When Pt_3/ML-MoTe<sub>2</sub> (ML = monolayer) (lowest-energy structure found, unreacted with the surface) is calculated with r2SCAN+rVV10 (remark: this method missed its lab check), the cluster binding energy per atom vs. separated adatoms on the surface (positive = bound) is 0.25 eV, the detachment energy of one atom to an isolated adatom is 0.80 eV, the energy per atom relative to the bulk metal is 2.24 eV and the E<sub>b</sub> = (E<sub>slab</sub> + n E<sub>atom</sub> − E<sub>cluster</sub>/slab)/n is 3.87 eV.
We ran HSE06+D3(BJ)//r2SCAN+rVV10 on a 4-atom Au cluster on the β-Si<sub>3</sub>N<sub>4</sub>(10-10) surface with NH<sub>2</sub> and NH groups at 4.5 and 4.5 per nm², respectively (lowest-energy structure found, unreacted with the surface) (remark: the same calculation in r2SCAN+rVV10 missed its lab check; may include a change of the surface itself) and found that its cluster binding energy per atom vs. separated adatoms on the surface (positive = bound) is 1.36 eV, its E<sub>b</sub> = (E<sub>slab</sub> + n E<sub>atom</sub> − E<sub>cluster</sub>/slab)/n is 2.52 eV and its splitting energy into 2-atom + 2-atom adsorbed clusters is 0.27 eV.
When 2-atom niobium cluster on the (0001) surface of cobalt (lowest-energy structure found, unreacted with the surface) is calculated with r2SCAN+rVV10 (remark: this method missed its lab check), the cluster binding energy per atom vs. separated adatoms on the surface (positive = bound) is -0.12 eV, the detachment energy of one atom to an isolated adatom is -0.24 eV, the energy per atom relative to the bulk metal is 1.37 eV and the E<sub>b</sub> = (E<sub>slab</sub> + n E<sub>atom</sub> − E<sub>cluster</sub>/slab)/n is 5.39 eV.
When a cluster of 4 Zn atoms on Mo(110) precovered with 0.5 ML of O at threefold sites in a (2×1) pattern (lowest-energy structure found, unreacted with the surface) is calculated with r2SCAN+rVV10 (remark: this method missed its lab check; a larger cell may hold a lower, longer shape; rests on an intact structure that is metastable against reacting with the surface; the flat form isn't level), the cluster binding energy per atom vs. separated adatoms on the surface (positive = bound) is 0.20 eV, the detachment energy of one atom to an isolated adatom is -0.01 eV, the energy per atom relative to the bulk metal is 0.39 eV, the E<sub>b</sub> = (E<sub>slab</sub> + n E<sub>atom</sub> − E<sub>cluster</sub>/slab)/n is 1.29 eV and the splitting energy into 2-atom + 2-atom adsorbed clusters is 0.03 eV.
When the clean m-WO<sub>3</sub>(001) surface with an adsorbed Co_6 cluster (lowest-energy structure found, unreacted with the surface) is calculated with r2SCAN+rVV10 (remark: this method missed its lab check; may include a change of the surface itself; an atom lies within the surface; includes the cost of raising sunken adatoms to the surface), the cluster binding energy per atom vs. separated adatoms on the surface (positive = bound) is -0.65 eV and the detachment energy of one atom to an isolated adatom is -0.87 eV.
We ran PBEsol on Mn 3-atom cluster supported on TiN(111) with a complete O layer occupying the next layer of N sites (lowest-energy structure found, unreacted with the surface) (remark: the same calculation in r2SCAN+rVV10 missed its lab check; an idealized termination) and found that its cluster binding energy per atom vs. separated adatoms on the surface (positive = bound) is -0.18 eV, its detachment energy of one atom to an isolated adatom is -0.02 eV and its E<sub>b</sub> = (E<sub>slab</sub> + n E<sub>atom</sub> − E<sub>cluster</sub>/slab)/n is 2.84 eV.
We ran PBEsol on a 4-atom Re cluster on Cu(100) (lowest form found, unreacted with the surface) (remark: the same calculation in r2SCAN+rVV10 missed its lab check) and found that its cluster binding energy per atom vs. separated adatoms on the surface (positive = bound) is 2.59 eV, its detachment energy of one atom to an isolated adatom is 4.75 eV, its energy per atom relative to the bulk metal is 2.24 eV, its E<sub>b</sub> = (E<sub>slab</sub> + n E<sub>atom</sub> − E<sub>cluster</sub>/slab)/n is 6.55 eV and its splitting energy into 2-atom + 2-atom adsorbed clusters is 4.06 eV.
We ran PBEsol on a 2-atom Rh cluster on θ-TaN(0001) with a full layer of NH in the sites of the next N (lowest-energy structure found, unreacted with the surface) (remark: the same calculation in r2SCAN+rVV10 missed its lab check; a much lower form counts as reacted only by a slightly stretched bond; the intact adatom is only metastable; rests on an intact structure that is metastable against reacting with the surface; an idealized termination; the flat form isn't level) and found that its cluster binding energy per atom vs. separated adatoms on the surface (positive = bound) is 0.42 eV and its detachment energy of one atom to an isolated adatom is 0.84 eV.